| Crystal | Space group | Theory | Remark | Mixing energy relative to B₂NP and B₂NAs in the Cm structure [meV/atom] |
|---|---|---|---|---|
| B6N3As2P | Cm | GFN1-xTB (tight binding) | doubtful: the cell and its end members may not have kept one structure | 8.366 |